Calculated properties

Compound	Space group	Case	Method	Remark	Result
Mg<sub>2</sub>Pd<sub>2</sub>Ga<sub>3</sub>	-	(001) slab, ~12 Å thick, indexed on the ordered crystal's axes, outermost Ga replaced by In	PBEsol	-	⟨d<sub>NN</sub>⟩ 2.611 Å; thickness t measured between outermost atomic centres 11.96 Å; nearest-neighbor distance between a substituted site and the rest of the film 2.787 Å
HfTeSe<sub>4</sub>	-	Cl<sub>Se</sub> (next to 2 Hf and 1 Te) in a sheet, 1 out of 24	HSE06	-	calculated maximum bandgap in the neighbourhood of the Fermi energy 1.376 eV; calculated E<sub>LUMO</sub> − E<sub>HOMO</sub> 0.000 eV
Lu<sub>2</sub>Ni<sub>2</sub>In	P4/mbm	(100) slab, film 7.2 angstroms in thickness	HISS+SOC	-	workfunction 3.26 eV
BaMo<sub>3</sub>Te<sub>3</sub>	P6<sub>3</sub>/m	(0001) slab, film 6.8 angstroms in thickness	PBEsol	-	density of electronic states g(E) within roughly 0.2 eV on either side of the Fermi level 0.911 states/eV per atom
MnPd<sub>2</sub>Au<sub>3</sub>Ni<sub>6</sub>	Pmm2	-	MACE-MPA-0 (machine-learned potential)	-	atomic volume 13.9 Å³ per atom
ZrPtPdIn	F-43m	(110) slab, film 4.6 angstroms in thickness	r²SCAN+SOC	doubtful: it includes the strain energy of another functional's geometry	specific surface energy 1.36 J/m^2
Ti<sub>3</sub>Mo<sub>2</sub>Si<sub>3</sub>C<sub>8</sub>	P3m1	-	PBEsol	-	formation enthalpy 0.09 eV per atom
Ru<sub>3</sub>PtAl<sub>4</sub>	R-3m	neutral Al<sub>Ru</sub> (14-fold site), 32-atom supercell	optB88-vdW	-	density of electronic states g(E) within roughly 0.4 eV on either side of the Fermi level 0.231 states/eV per atom
Ti<sub>3</sub>Ru<sub>2</sub>Fe	P4/mmm	Mn<sub>Ru</sub>, 25% Mn substitution	r²SCAN+rVV10	doubtful: the average over energy may be far from the value at the Fermi level itself, and can even change the other way	density of electronic states g(E) within roughly 0.4 eV on either side of the Fermi level 0.361 states/eV per atom
VPt<sub>3</sub>S<sub>4</sub>Se<sub>4</sub>	-	two-dimensional crystal	r²SCAN+rVV10	-	largest local spin magnetic moment μ<sub>spin</sub> 1.260 Bohr magnetons
WPd<sub>3</sub>	-	(100) slab, ~9 Å thick ({0001} of the parent hexagonal lattice), outermost Pd replaced by Pt	PBEsol	-	calculated energy band gap 0.00 eV
ordered Ti<sub>2</sub>Ge<sub>0.5</sub>Si<sub>0.5</sub>	P4/mcc	-	MACE-MPA-0 (machine-learned potential)	-	minimum optical phonon frequency ω<sub>min</sub> at the Γ point (imaginary modes negative) 97.07 1/cm